diamond cubic Si (Fd-3m), vacancy of Si next to interstitial H, charge 0, spin 1/2, about Cs symmetry, nucleus: Si with 3 Si at 2.35 to 2.49 Å, 3.72 Å from the atom with the most spin, mean of 2 alike | r2SCAN on HSE06 geometries | net spin on the atom (in its Voronoi cell) 0.021 electrons